tetragonal Li₂UF₈ [I4/m]; r2SCAN+rVV10; formation enthalpy: -3.37 eV per atom
HoThAsSe [R3m]; r2SCAN; formation enthalpy: -1.80 eV per atom
double perovskite Sr$_2$MnUO$_6$; r2SCAN; formation enthalpy: -3.11 eV per atom
NdMn$_6$Ge$_6$ [P6/mmm]; r2SCAN; formation enthalpy: -0.24 eV per atom